Compound & Case & Theory & Remark & Result \\
\hline
gas-phase complex formed between WF$_{6}$ and Si(NH$_{2}$)(OSiH$_{3}$)$_{3}$ before they react to yield W(NHSi(OSiH$_{3}$)$_{3}$)F$_{5}$ and HF & singlet; second reactant: a molecular model of an amino group on oxide; surface modeled: silicon oxynitride & ωB97X-D3(BJ) & - & d(H–F) for the bond formed by the reaction 2.30 Å; Mayer bond order for the hydrogen–fluorine bond established in the course of the reaction 0.00 \\
product complex of the gas-phase protolysis IrF6 + (CH3)3CNH2 → Ir((CH3)3CNH)F5 + HF & quartet & ωB97X-D3(BJ) & - & d(H–F) for the bond formed by the reaction 0.95 Å; Mayer bond order for the hydrogen–fluorine bond established in the course of the reaction 0.89 \\
the gas-phase reaction MoOF4 + Si(NH2)4 → MoO(NHSi(NH2)3)F3 + HF & second reactant: a molecular model of an amino group; surface modeled: silicon nitride & ωB97X-D3(BJ) & - & H–F internuclear separation for the new bond in the second-listed product 0.93 Å; H–F Mayer bond order in the second product (new bond) 0.97 \\
the transition state of the gas-phase reaction MoOF4 + cyclo[NHSiH2NHSiH2] → MoO(cyclo[NSiH2NHSiH2])F3 + HF & singlet path; second reactant: a molecular model of a silazane ring of two Si; surface modeled: silicon nitride & ωB97X-V & - & distance between the H and F atoms of the bond being made 1.15 Å; Mayer bond order of the incipient H···F bond 0.52 \\
the gas-phase reaction CH3C(O)OH + SiF(OSiH3)3 → HF + Si(OSiH3)3(OC(O)(CH3)) & second reactant: a molecular model of a fluoride; surface modeled: silica & ωB97X-D3(BJ) & - & new H–F bond length in the first product 0.93 Å; H–F Mayer bond order in the first product (new bond) 0.97; Si–O internuclear separation for the new bond in the second-listed product 1.68 Å; Si–O Mayer bond order in the second product (new bond) 1.11; Hirshfeld charge of the reaction-site Si atom in the second product 0.62 e \\
transition state for the gas-phase silylation reaction GaF$_{3}$ + SiH$_{2}$Cl$_{2}$ → Ga(SiHCl$_{2}$)F$_{2}$ + HF & singlet path & ωB97X-D3(BJ) & - & distance between the H and F atoms of the bond being made 1.21 Å; Mayer bond order of the incipient H···F bond 0.38 \\
the product complex of the gas-phase reaction HF + Si(OCH3)(OSiH3)3 → CH3OH + SiF(OSiH3)3 & singlet; second reactant: a molecular model of a methoxy group; surface modeled: silica & ωB97X-D3(BJ) & - & r(H–F) of the scissile bond 2.27 Å; H-F Mayer bond order (bond broken by the reaction) 0.00; r(Si–O) of the scissile bond 3.01 Å; Si-O Mayer bond order (bond broken by the reaction) 0.03; d(H–O) for the bond formed by the reaction 0.96 Å; Mayer bond order for the hydrogen–oxygen bond established in the course of the reaction 0.96 \\
the transition state of the gas-phase protolysis WF6 + HI → WF5I + HF & singlet path & ωB97X-D3(BJ) & - & distance between the H and F atoms of the bond being made 1.30 Å; Mayer bond order of the incipient H···F bond 0.27 \\
transition state of the gas-phase reaction MoOF4 + SiH3NHSiH3 → MoO(N(SiH3)2)F3 + HF & singlet path; second reactant: a molecular model of an imide bridge; surface modeled: silicon nitride & ωB97X-V & - & distance between the H and F atoms of the bond being made 1.14 Å; Mayer bond order of the incipient H···F bond 0.54 \\
entrance-channel complex of the gas-phase RuOF$_{4}$ + N$_{2}$H$_{4}$ → RuO(NH$_{2}$NH)F$_{3}$ + HF protolysis & singlet & ωB97X-D3(BJ) & spin-contaminated & d(H–F) for the bond formed by the reaction 2.26 Å; Mayer bond order for the hydrogen–fluorine bond established in the course of the reaction 0.00 \\
gas-phase reaction HF + cyclo[OSiH2OSiH2OSiH2OSiH2] → HOSiH2OSiH2OSiH2OSiH2F & second reactant: a molecular model of a siloxane ring of four Si; surface modeled: silica & ωB97X-D3(BJ) & - & H···F separation in the product after cleavage of this bond 2.15 Å; product Mayer bond order for the broken hydrogen–fluorine bond 0.03; H-O distance in the product (new bond) 0.96 Å; product Mayer bond order for the newly created H–O bond 0.93; Si-F distance in the product (new bond) 1.61 Å; product Mayer bond order for the newly created Si–F bond 1.03 \\
the reactant complex of the gas-phase protolysis MoF6 + (CH3)3CNH2 → Mo((CH3)3CNH)F5 + HF & singlet & ωB97X-D3(BJ) & - & d(H–F) for the bond formed by the reaction 2.23 Å; Mayer bond order for the hydrogen–fluorine bond established in the course of the reaction 0.00 \\
gas-phase protonolysis TS for HfF$_{4}$ + HI → HfF$_{3}$I + HF & singlet path & ωB97X-D3(BJ) & - & distance between the H and F atoms of the bond being made 1.28 Å; Mayer bond order of the incipient H···F bond 0.30 \\
first-order saddle point on the gas-phase reaction path from WF$_{6}$ + Si(OH)(NH$_{2}$)$_{3}$ to W(OSi(NH$_{2}$)$_{3}$)F$_{5}$ + HF & singlet path; second reactant: a molecular model of a silanol on nitride; surface modeled: silicon nitride & ωB97X-D3(BJ) & - & distance between the H and F atoms of the bond being made 1.07 Å; Mayer bond order of the incipient H···F bond 0.60 \\
gas-phase protonolysis TS for IrF$_{6}$ + HI → IrF$_{5}$I + HF & quartet path, step 1 of 2 & ωB97X-D3(BJ) & - & d(H–F) for the bond formed by the reaction 2.57 Å; Mayer bond order for the hydrogen–fluorine bond established in the course of the reaction 0.00 \\
pre-reactive complex in the gas-phase reaction of NbF$_{5}$ with HN(CH$_{3}$)$_{2}$ forming Nb(N(CH$_{3}$)$_{2}$)F$_{4}$ and HF & singlet & ωB97X-D3(BJ) & - & d(H–F) for the bond formed by the reaction 2.51 Å; Mayer bond order for the hydrogen–fluorine bond established in the course of the reaction 0.00 \\